r2SCAN run on beta-copper diarsenate (remark: has imaginary modes) finished: upper limit of the phonon spectrum = 1021 cm^-1